Crystal & Symmetry & System & Method & Remark & Formation energy [eV] \\
\hline
tetragonal calcium platinum nickel germanide (Ca2Pt4NiGe3) & P-4m2 & neutral H at an interstitial site, 30-atom host supercell, chemical potentials taken from the elemental phases & PET-MAD-S 1.6 (machine-learned potential) & - & -0.1 \\
Hf2TiTaN & P4/mmm & neutral Ti-on-Ta antisite, 30-atom cell, from the pure elements & r²SCAN & - & -0.1 \\
trigonal Pt2TiS2Se4 & P-3m1 & neutral missing S atom, 36-atom host supercell, chemical potentials taken from the elemental phases & rVV10 & - & 2.4 \\
Ti2Rh5Si & Pbam & neutral Ti vacancy, 32-atom cell, from the pure elements & OFR2 & doubtful: it includes the strain energy of another functional's geometry & 3.9 \\
BaH4O2Br2 & C2/c & neutral H vacancy (site 2 of 2), 36-atom cell, from the pure elements & r²SCAN & - & 2.7 \\
Ca3Pd8Au & Cm & neutral Pd vacancy (site 1 of 4), 36-atom cell, from the pure elements & MS-PBEl & doubtful: it includes the strain energy of another functional's geometry & 1.3 \\
tetragonal strontium cobalt ruthenium germanide (SrCoRuGe2) & I-4m2 & neutral interstitial Ru, 25-atom host supercell, chemical potentials taken from the elemental phases & r2SCAN+rVV10 & - & 2.3 \\
cubic indium nickel germanide (InNiGe) & F-43m & neutral missing In atom, 24-atom host supercell, chemical potentials taken from the elemental phases & MACE-MPA-0 (machine-learned potential) & - & 1.4 \\